First-principles data

the Boltzmann equation for a metal (r²SCAN, scaled by Ziman's formula, with PBEsol's spin-orbit correction) gives TaPd2 in Immm a r2SCAN Ziman electron-phonon resistivity at 77 K, SOC-corrected where applicable of 3.03 μΩ-cm.

the Boltzmann equation for a metal (r²SCAN, scaled by Ziman's formula, with PBEsol's spin-orbit correction) gives Hf2ZrGe2 in P4/mbm a r2SCAN Ziman electron-phonon resistivity at 77 K, SOC-corrected where applicable of 6.85 μΩ-cm.

the Boltzmann equation for a metal (r²SCAN, scaled by Ziman's formula, with PBEsol's spin-orbit correction) predicts that ThPdAl₃ in I4mm has a r2SCAN Ziman electron-phonon resistivity at 77 K, SOC-corrected where applicable of 2.27 μΩ-cm.

the Boltzmann equation for a metal (r²SCAN, scaled by Ziman's formula, with PBEsol's spin-orbit correction) gives In4As3Te in I-42m a r2SCAN Ziman electron-phonon resistivity at 77 K, SOC-corrected where applicable of 8.85 μΩ-cm.

the Boltzmann equation for a metal (r²SCAN, scaled by Ziman's formula, with PBEsol's spin-orbit correction) predicts that L11 PtCu in R-3m has a r2SCAN Ziman electron-phonon resistivity at 77 K, SOC-corrected where applicable of 0.73 μΩ-cm.

the Boltzmann equation for a metal (r²SCAN, scaled by Ziman's formula, with PBEsol's spin-orbit correction) predicts that CaTa2Ru3 in P-3m1 (spin-orbit: if heavy) has a r2SCAN Ziman electron-phonon resistivity at 77 K, SOC-corrected where applicable of 2.03 μΩ-cm.

the Boltzmann equation for a metal (r²SCAN, scaled by Ziman's formula, with PBEsol's spin-orbit correction) gives ditungsten carbide (W₂C) in P-31m a r2SCAN Ziman electron-phonon resistivity at 77 K, SOC-corrected where applicable of 10.54 μΩ-cm.

the Boltzmann equation for a metal (r²SCAN, scaled by Ziman's formula, with PBEsol's spin-orbit correction) gives Sc₆OsSb₂ in P-62m a r2SCAN Ziman electron-phonon resistivity at 77 K, SOC-corrected where applicable of 50.65 μΩ-cm.

the Boltzmann equation for a metal (r²SCAN, scaled by Ziman's formula, with PBEsol's spin-orbit correction) predicts that LuHfN₂ in R-3m has a r2SCAN Ziman electron-phonon resistivity at 77 K, SOC-corrected where applicable of 1.16 μΩ-cm.

the Boltzmann equation for a metal (r²SCAN, scaled by Ziman's formula, with PBEsol's spin-orbit correction) predicts that platinum sesquisulfide (Pt₂S₃) in R-3m has a r2SCAN Ziman electron-phonon resistivity at 77 K, SOC-corrected where applicable of 11.25 μΩ-cm.

the Boltzmann equation for a metal (r²SCAN, scaled by Ziman's formula, with PBEsol's spin-orbit correction) predicts that Ag₂CuSbTe₄ in I-42m has a r2SCAN Ziman electron-phonon resistivity at 77 K, SOC-corrected where applicable of 30.19 μΩ-cm.

the Boltzmann equation for a metal (r²SCAN, scaled by Ziman's formula, with PBEsol's spin-orbit correction) gives Th₅As₄Te in C2/m a r2SCAN Ziman electron-phonon resistivity at 77 K, SOC-corrected where applicable of 6.80 μΩ-cm.

the Boltzmann equation for a metal (r²SCAN, scaled by Ziman's formula, with PBEsol's spin-orbit correction) gives Sc₆SbS₅ in C2/m a r2SCAN Ziman electron-phonon resistivity at 77 K, SOC-corrected where applicable of 9.13 μΩ-cm.

the Boltzmann equation for a metal (r²SCAN, scaled by Ziman's formula, with PBEsol's spin-orbit correction) predicts that Rb2AuCd in R3m has a r2SCAN Ziman electron-phonon resistivity at 77 K, SOC-corrected where applicable of 5.05 μΩ-cm.

the Boltzmann equation for a metal (r²SCAN, scaled by Ziman's formula, with PBEsol's spin-orbit correction) gives BaPtZn₂ in Cmcm a r2SCAN Ziman electron-phonon resistivity at 77 K, SOC-corrected where applicable of 8.12 μΩ-cm.

the Boltzmann equation for a metal (r²SCAN, scaled by Ziman's formula, with PBEsol's spin-orbit correction) predicts that Sr₂Ir₂Sn in Immm (spin-orbit: if heavy) has a r2SCAN Ziman electron-phonon resistivity at 77 K, SOC-corrected where applicable of 9.77 μΩ-cm.